First-principles data

According to rev-vdW-DF2, carbon dioxide-III (space group Cmce) (at 4 gigapascals) has an effective mass of electrons of 1.30 mₑ. According to PBEsol+U, bismuth ferrite (space group P4mm) (uniaxial [110] strain of +1.2%) has a largest on-site spin moment of 3.989 μB. Measurements on unstrained BiFeO3 (R3c) find an ordered moment of 3.75 μB (for Fe). According to rVV10, C2H7N3O2 (space group P-1) (-2.4% biaxial strain in the (010) plane) (remark: doubtful) has a mh* (harmonic average over directions) of 3.279 mₑ. At the r2SCAN level, IrNi₄Ag (space group P3m1) shows a DOS within ~0.2 eV of EF of 0.880 states/eV per atom, a near-EF spin polarization of -53.66 %, an isotropic shear modulus μ (Hill approximation) of 69.83 GPa, an isotropic Young's modulus in the Voigt–Reuss–Hill (VRH) scheme of 186.6 GPa, a stiffness matrix element C11 of 329.6 GPa and a stiffness matrix element C12 of 159.4 GPa. At the PBEsol level, ordered EuAu₅Al₀.₅Ga₀.₅ (space group P4̄m2) (in the unit cell of Ca₂Au₁₀AlGa) shows a mean distance to the closest neighbouring atom of 2.754 angstrom and a ⟨d⟩ from the Eu site to its 12 NNs of 3.187 angstrom. At the HSE06 level, CsBH₂F₂ (space group P4̄m2) (ordering with Pmm2 symmetry, 0% of pairs unlike) shows a formation energy per atom of -1.8 eV atom⁻¹. At the r2SCAN level, ordered Cs₀.₆Na₀.₄Cl₀.₆I₀.₂Br₀.₂ (space group I4̄m2) (in the unit cell of Cs₃Ag₂Cl₃IBr) shows an effective mass of electrons of 0.42 mₑ. According to PBEsol, BaIrO2 (space group Cmcm) (-1% biaxial strain in the (010) plane) has a calculated band gap of 0.0 eV. At the r2SCAN level, Sc2GeN (space group P63/mmc) shows a DOS within ~0.2 eV of EF of 0.277 states/eV per atom. At the optPBE-vdW level, ordered TiS₀.₅Se₁.₂₅Te₀.₂₅ (space group P3m1) shows a formation energy per atom of -1.2 eV atom⁻¹. According to r2SCAN0, Cs3MnO4 (space group I-42m) (on the lattice of Cs3ReO4) has a largest on-site spin moment of 1.887 μB. At the HSE06 level, Cr₂FeNi₃ (space group P4/mmm) shows a net magnetization of 1.1 μB/atom. According to r2SCAN+D3(BJ), In₂Ga₄Te₅Se (space group Cm) has an effective mass of electrons of 0.20 mₑ. At the EAM (force field) level, Co₄PtNi₄ (space group I4/mmm) (uniaxial ε_[100] = +2.4%, ε⊥ = 0) shows an elastic strain energy of 5.592 meV/atom and a uniaxial stress σ (positive in tension) of 6.362 GPa. According to MACE-MPA-0 (machine-learned potential), GeSi3 (space group Pmmn) has a formation energy per atom of 0.0 eV atom⁻¹. According to PBEsol, FeV₂InN (space group P4/mmm) (magnetic ordering: 120° spiral) has a largest on-site spin moment of 1.264 μB, an energy relative to the FM-initialized state of 107.6 meV per Fe atom and a DOS within ~0.4 eV of EF of 1.107 states/eV per atom. According to PBEsol, FePd₃Cu (space group Cmcm) has a net magnetization of 0.8 μB/atom. According to PBEsol, BaIn₆Pb₂ (space group P4/mmm) has a lowest Γ-point phonon frequency excluding acoustic modes (imaginary reported as negative) of 13.31 cm^-1. According to PBEsol, Sc₂Cu₂Al₂InSn (space group Cmmm) has a DOS within ~0.2 eV of EF of 0.453 states/eV per atom, an isotropic shear modulus μ (Hill approximation) of 58.38 GPa, an isotropic Young's modulus in the Voigt–Reuss–Hill (VRH) scheme of 144.8 GPa, a Voigt-Reuss-Hill Poisson ratio ν_VRH of 0.240, a polycrystalline P-wave velocity of 5.325 km s⁻¹ and a transverse wave speed cT in a polycrystalline solid of 3.114 km s⁻¹. According to MACE-MPA-0 (machine-learned potential), HfTi2Cr2N5 (space group R-3m) (remark: not the ground state) has a volume per atom of 9 Å³/atom. According to MGGAC, Cd₃Mg₃S₄Se₂ (space group C2/m) (remark: doubtful) has a mh* (harmonic average over directions) of 0.708 mₑ. According to LDA+SOC, CuAuLi8 (space group I41/a) has a volume per atom of 15 Å³/atom. According to HSE06, Ta₂Mo₅ (space group C2/m) (in the unit cell of V₂Mo₅) has a Debye temperature (elastic) of 459.4 K. At the LDA level, TaNb5C6 (space group R32) (-0.5% biaxial strain in the (0001) plane) shows a DOS within ~0.4 eV of EF of 0.427 states/eV per atom. According to LDA, MgCoNi3O8 (space group R-3m) (-1.5% biaxial strain in the (11-20) plane) has a DOS within ~0.4 eV of EF of 0.671 states/eV per atom. At the r2SCAN level, C40 chromium disilicide (uniaxial [0001] strain of +1%) shows a lowest Γ-point phonon frequency excluding acoustic modes (imaginary reported as negative) of 210.2 cm^-1. At the HSE06 level, PtRhNiAl₃ (space group P4mm) (uniaxial [110] strain of +1.2%) shows a volume per atom of 13 Å³/atom. According to mBEEF, ordered BaAu₃Si₀.₅Ge₀.₅ (space group P4mm) (at 4 gigapascals) (remark: doubtful: the k-mesh, or the interpolation on it, may be too coarse) has a DOS within ~0.2 eV of EF of 0.424 states/eV per atom. At the PBEsol+DMFT level, Hf3Ti3CoSeS (space group P-6) shows a calculated band gap of 0.0 eV. At the MACE-MPA-0 (machine-learned potential) level, CoIr₄Fe₃ (space group I4/mmm) shows a Debye temperature (elastic) of 406.9 K. According to r2SCAN+D3(BJ)-ATM+SOC, ordered Mg₀.₅Cd₀.₅Zn₂Rh₄Sn (space group I4/mmm) has a volume per atom of 15 Å³/atom. According to PET-MAD-S 1.6 (machine-learned potential), WMo₄Al₃ (space group I4/mcm) has a lowest Γ-point phonon frequency excluding acoustic modes (imaginary reported as negative) of 87.37 cm^-1.